r2SCAN+rVV10 predicts that a Hf atom (bonded to 10 C and 2 Cl, and to 2 Co of the surface) of intact adsorbed HfCp2Cl2 on bare Co(0001) surface (coverage 1.19 per nm²) has a height above the topmost non-hydrogen atom of the adsorbate-free surface of 2.9 Å.
r2SCAN+rVV10 predicts that a C atom (bonded to 2 F and C, and to Ta of the surface; C-F 1.38 to 1.42 Å, C-C 1.53 Å, C-surface Ta 2.27 Å) of intact adsorbed hexafluorobutadiene on TaN(100) (cubic, clean, distorted) (coverage 0.65 per nm²) (remark: the thin slab distorts; the surface is metastable, as it has a lower form; at best metastable, as a reacted form is lower) has a height above the topmost non-hydrogen atom of the adsorbate-free surface of 1.6 Å.
r2SCAN+rVV10 gives a Cl atom (bonded to W; Cl-W 2.27 Å) of intact adsorbed WOCl4 on clean α-Al2O3(0001) surface (coverage 0.73 per nm²) (remark: partly dissociated, with a bond stretched by over 18%; at best metastable, as a reacted form is lower; a bond of the surface opens) a height above the topmost non-hydrogen atom of the adsorbate-free surface of 3.0 Å.
r2SCAN+rVV10 gives a Cl atom (in AlCl2; bonded to Al; Cl-Al 2.16 Å) of reacted AlCl3 (split into AlCl2 (on F and O) and Cl (on Zn)) on wurtzite ZnO(10-10) bearing 11.9 F per nm² after fluorination (coverage 0.75 per nm²) (remark: the surface is metastable, as it has a lower form; other products may be lower) a height above the topmost non-hydrogen atom of the adsorbate-free surface of 0.4 Å.
r2SCAN+rVV10 predicts that a Hf atom (in C7H12HfNO; bonded to O, N and 5 C, and to 3 O of the surface) of the adsorbed product of the step O-Hf(C5H5)(NMe2)2* + H2O → O-Hf(C5H5)(NMe2)(OH)* + HNMe2 (earlier: HfCp(NMe2)3 binds at O-H and loses NMe2 as HNMe2) on hydroxyl-covered monoclinic HfO2(001) with a bridging OH density of 7.6 × 10¹⁴ cm⁻² (coverage 0.95 per nm²) (remark: the product may have lower forms) has a height above the topmost non-hydrogen atom of the adsorbate-free surface of 1.1 Å.